First-principles data

- low-density amorphous InGaZnO₄ (5.53 g/cm³), O atom (bonded to 1 In and 1 Ga at 1.80 to 2.01 Å), defect-free, melt-quenched sample 4: r2SCAN (remark: such values missed their lab check; a learned potential made the glass) ¹⁷O quadrupolar coupling constant C_Q 5.58 MHz, quadrupole asymmetry parameter η 0.36